| formula | symmetry | functional | E_form [eV per atom] |
|---|---|---|---|
| Sr₂TbInS₅ | Cmc2₁ | DFT (r2SCAN) | -2.0 |